Simulation summary

compound; symmetry; system; method; result
Ca2AlVO6; No. 14; -; r²SCAN+rVV10; formation energy -3.20 eV/atom
Ra4ZrTi2SnO12; R-3m; -; HSE; "density 8.38 g/cm³; energy above competing phases 25 meV/atom"
Mg3GaN; No. 221; -; GGA-PBEsol; formation energy -0.41 eV/atom
ScZr2; Immm; spin-orbit: if heavy; r²SCAN with the coupling to phonons; Sommerfeld coefficient γ in r2SCAN, with any correction for spin-orbit coupling 18.06 mJ/(mol K²)